Formula  Space group  System  Theory  ¹⁷O isotropic hyperfine coupling constant [MHz]  Uniaxial hyperfine constant b of the oxygen-17 nucleus (A∥ = a + 2b) [MHz]  CQ(¹⁷O) [MHz]  N↑ − N↓ in the atom's Voronoi cell [electrons]
monoclinic ZrO2  P21/c  La on Zr's site next to N on O's site, charge +1, spin 1/2, on the O site with 3 Zr at a mean 2.09 Å, about C1 symmetry, nucleus: O with 3 Zr at 2.08 to 2.17 Å, 2.62 Å from the atom with the most spin  DD-PBE0 on HSE06 geometries  -4.89  -5.05  0.64  0.031